First-principles data

Within r²SCAN+rVV10, SnCl4 on clean TiN(100) (coverage 0.86 per nm², intact) (remark: this method missed its lab check) is found to have an energy of adsorption, negative when adsorption is favorable of -5.28 eV.
Mo(CO)6 adsorbed on amorphous Si3N4 with 4.3 NH2 and 4.3 NH per nm² (coverage 0.86 per nm², intact) was studied in RPA+rSE@PBEsol//r²SCAN+rVV10 (remark: not checked against measurements; one small patch, and a learned potential made the glass; the surface is metastable, as it has a lower form; at best metastable, as a reacted form is lower in r2SCAN+rVV10), where its energy of adsorption, negative when adsorption is favorable equals -0.53 eV.
Ta(NMe2)5 adsorbed on Si(100)-(2×1), with one Cl on each dimer atom (coverage 0.85 per nm², intact) was studied in RPBE-D3//r²SCAN+rVV10 (remark: not checked against measurements; the gap nearly closes, so it's sensitive to the cell and method), where its energy of adsorption, negative when adsorption is favorable equals -0.63 eV.
Within rev-vdW-DF2//r²SCAN+rVV10, ZnEt2 adsorbed on amorphous HfO2 with 6.7 F per nm² (coverage 0.84 per nm², intact) (remark: not checked against measurements; one small patch, and a learned potential made the glass; the surface is metastable, as it has a lower form; a bond of the surface opens) is found to have an energy of adsorption, negative when adsorption is favorable of -0.76 eV.